Calculated properties

[r2SCAN+rVV10] wurtzite Al₀.₈₃Sc₀.₁₇N containing 16.7 at.% lanthanum relative to total cations, zero pressure, single Al₃₂Sc₈La₈N₄₈ SQS realization, uniform (no nucleation or domain walls) switching through the layered hexagonal structure: volume per cation site (at the transition state) = 24.32 Å³, c/a ratio (at the transition state) = 1.290, calculated band gap (at the transition state) = 1.72 eV
[LAK on r2SCAN geometries] amorphous multicomponent oxide with In, Ga and Zn cations in a mole ratio of 4:2:3, O atom (bonded to 2 In, 1 Ga and 1 Zn; 2.66 Å from the defect) at an O vacancy holding one H (charge -1; as H on metal; the missing O was bonded to 1 In, 1 Ga and 2 Zn; nearest metals In at 1.4 Å, In at 2.1 Å, In at 2.1 Å, Zn at 3.0 Å and Ga at 3.4 Å) (remark: such values missed their lab check; a learned potential made the glass; metals trap two of the electrons, and in HSE06 such forms are almost never as stable as charge +1): quadrupole coupling C_Q of ¹⁷O = 1.99 MHz